compound; symmetry; case; theory; remark; work function [eV]
Ti3Se(010); #63; 4.7 Å film; r2SCAN+D3(BJ)-ATM; -; 3.79
CuAuSi(110); #216; 4.0 Å film; LDA; -; 4.86
Ti3In; Pm-3m; (111) surface, 7.1 Å film; PBEsol; -; 4.33
AuPd3Cr(110); #15; 8.6 Å film; r2SCAN; not the ground state; 4.83
Ti2CF2; -; 2D sheet; LDA; -; 5.00
HfZrAsP; R3m; (11-20) surface, 5.5 Å film; r2SCAN; -; 4.12
InAg2Au(100); #139; 8.2 Å film; LDA; -; 4.74
Sn6AuPd8(0001); #148; 10.9 Å film; HSE06; -; 4.52
TiZr2N(100); #71; 6.6 Å film; r2SCAN; -; 2.88
YBa2S3; -; slab cut parallel to the (10-10) plane, about 14 Å thick (on the ordered crystal's own axes), with Pb for the outermost Ba; HSE06; -; 3.73
CuMoTi2(110); #225; 8.7 Å film; HSE06; -; 4.41
Ga4PdPtSc2(010); #38; 10.6 Å film; HSE06; -; 4.38